Computed values

Compound, Symmetry, Method, Remark, Volume [Å^3/atom]
ZrTaN3, Pnma, r2SCAN+D3(BJ)-ATM, -, 10.7
CoPtCu, P4mm, DFT-r2SCAN, -, 12.7
Hg3SSe2, Cmc21, BLYP, -, 32.1
LaPtAs, I41md, PET-OMat-S (machine-learned potential), -, 23.0
TiCu5Ag3, Imm2, DFT-PBEsol, -, 13.8
NbRu2In, Fm-3m, optPBE-vdW, -, 16.3
Zr4Ir4Fe3Co, P2/m, DFT-r2SCAN, -, 15.8
Pd5Zn, C2/m, r2SCAN+SOC, -, 14.7
Li4PtO4, I4/m, DFT-HSE06, doubtful: it relaxed to a cell whose proportions differ from the given one's by over 8%, 10.2
Mo4Cr3WMn4Al4, P-43m, SevenNet-0 (machine-learned potential), -, 13.6
HgB2SnO6, R-3, DFT-PBEsol, -, 11.1
Ti2W2Co3PtSi8, C2/m, PET-OMat-S (machine-learned potential), -, 13.7